PBEsol predicts that ordered Rb0.4K0.6Cl (C2/m, monoclinic) has an E_form of -1.95 eV per atom.